DFT results

Cu2TeBr6 in R-3 by MACE-MPA-0+D3(BJ) (machine-learned potential) → incompressibility 18 GPa
Zr5Al2Si3 in R-3m by PET-OMat-S (machine-learned potential) (remark: without LO-TO splitting) → maximum zone-center phonon frequency (no LO-TO splitting) 370 cm^-1